Simulation summary

At the r2SCAN level, monoclinic GaAlO3 shows a mean atomic volume of 10.0 Å³ per atom.